Crystal & Symmetry & Theory & Elastic constant (C11) [GPa] & Elastic constant (C12) [GPa] & Elastic constant (C13) [GPa] & Elastic constant (C22) [GPa] & Elastic constant (C23) [GPa] & Elastic constant (C33) [GPa] \\
\hline
MgPtAu intermetallic & Cm & r2SCAN & 210 & 126 & 101 & 204 & 113 & 239 \\